Simulation summary

Compound & Symmetry & System & Functional & Remark & Result & experiment \\
\hline
Ta$_2$Hf$_3$S$_3$Se$_7$ & P3m1, no. 156 & neutral vacant tantalum site (site 2 of 2), relative to the pure elements, supercell of 45 atoms & rVV10 & doubtful & formation enthalpy 2.86 eV & - \\
Al$_2$InP$_3$ & R3, no. 146 & neutral vacant phosphorus site (site 1 of 4), relative to the pure elements, supercell of 48 atoms & PBEsol & - & formation enthalpy 4.60 eV & - \\
BaGeOsO6 & P312 & - & PBEsol & - & average volume per atom 14.3 Å3/atom & - \\
BiScSr$_2$O$_6$ & P2$_1$/c, no. 14 & - & PBEsol & - & bulk modulus K 137 GPa & - \\
Ca$_2$SCl$_2$ & R$\bar{3}$m, no. 166 & selenium replacing sulfur, 1 of 7 replaced & GW (G₀W₀@r2SCAN) & - & theoretical largest energy gap near the Fermi level 6.283 eV; theoretical HOMO-LUMO energy gap ΔE$_{HL}$ 6.283 eV & - \\
La$_2$Cl$_5$At & Pm, no. 6 & neutral astatine interstitial, 32-atom simulation cell & DD-RSH-CAM & - & theoretical largest energy gap near the Fermi level 2.591 eV; theoretical HOMO-LUMO energy gap ΔE$_{HL}$ 2.591 eV; cell spin magnetic moment 1 μ_B; largest single-site spin moment (m$_{max}$) 0.725 μ_B & - \\
HfRh4NiZn2 & P4/mmm & neutral Zn vacancy (site 2 of 2), 32-atom cell, from the pure elements & PBEsol & - & formation enthalpy 3.18 eV & - \\
CuAu-ordered copper aluminum diselenide & P$\bar{4}$m2, no. 115 & zinc replacing copper, 1 of 8 replaced & DD-r2SCANH & - & theoretical largest energy gap near the Fermi level 2.044 eV; theoretical HOMO-LUMO energy gap ΔE$_{HL}$ 0.000 eV & undoped CuAlSe2 (chalcopyrite, I-42d): band gap = 2.67 eV \\
In$_2$IrCa & Cmcm, no. 63 & - & PET-MAD-S 1.6 (machine-learned potential) & - & formation energy from the elements -0.56 eV per atom & - \\
monoclinic BaIrO3 & C2/m & N substituting for O (site 1 of 6), 1 in 18 & PBEsol & - & a 9.914 Å; cell parameter along the b axis 5.732 Å; unit cell dimension c 14.97 Å; ⟨d$_{NN}$⟩ (dopant site, 2-fold coordination) 1.933 Å; relative change in volume per atom -0.316 % & - \\
cuprous oxide (Cu$_2$O) & Pn$\bar{3}$m, no. 224 & (311) facet, thickness t = 7.6 Å & r2SCAN & - & mean nearest-neighbour distance 1.832 Å; geometric slab thickness excluding atomic radii 6.692 Å; smallest interatomic separation 1.749 Å & - \\
IrBaCsH$_6$ & F$\bar{4}$3m, no. 216 & palladium replacing iridium, 1 of 8 replaced & r2SCAN+rVV10 & - & cell spin magnetic moment 1 μ_B; largest single-site spin moment (m$_{max}$) 0.194 μ_B & - \\